Compound  Symmetry  Case  Method  Remark  Result
Li2TaNbO6  Pmm2  -  MACE-MPA-0 (machine-learned potential)  -  volume 13 Å³ per atom
MnFe5Ni6  P4/mmm  -  GGA-PBEsol  -  average DOS within approximately ±0.4 eV of the Fermi level 0.943 states/eV per atom; spin polarization P close to the Fermi level -7.84 %; maximum site-projected spin moment 2.521 Bohr magnetons
CGeSeZn  #24  P = 5 GPa  GGA-PBEsol  -  a-axis lattice constant 4.828 Å; unit cell dimension b 5.034 Å; cell parameter along the c axis 10.44 Å; density ρ 5.995 g cm⁻³; average nearest-neighbour interatomic distance 2.068 Å; shortest Ge–X distance (X in the first shell) 1.927 Å
HfZr2TiO8  P2  +1.5% shear strain between [010] and [001]  PBEsol+U  doubtful  harmonic average of the effective mass of holes over crystal directions 3.073 mₑ
As2GeMg  #122  -  MACE-MPA-0 (machine-learned potential)  -  volume 26 Å³ per atom
Ru2Si2Th  #139  -  GGA-PBEsol  -  E_form -1.0 eV per atom
AsIn8P7  #146  uniaxially strained by -3.6% along [0001]  PBE+D3  -  volume 24 Å³ per atom
HfN6Ti2Zr3  #8  (001)-plane biaxial strain: +1%  r²SCAN  -  average DOS within approximately ±0.4 eV of the Fermi level 0.381 states/eV per atom; energy relative to the unstrained structure 3.594 meV atom⁻¹; mean in-plane stress (negative in compression) 5.039 GPa
N2VZr  #123  -  MACE-MPA-0 (machine-learned potential)  -  lowest q = 0 optical phonon frequency ν_opt (minus sign if imaginary) 99.12 cm⁻¹
BaI2  #62  -  GGA-PBEsol  doubtful  harmonic average of the effective mass of holes over crystal directions 0.700 mₑ
ZnCd3Te4  P-43m  -3.6% uniaxial strain along [110], other dimensions held  LDA  -  lowest q = 0 optical phonon frequency ν_opt (minus sign if imaginary) 29.74 cm⁻¹
CoPt2Cu  Pmmm  -  EAM (force field)  without LO-TO splitting  highest phonon wavenumber at q = 0 (without LO–TO splitting) 243 cm⁻¹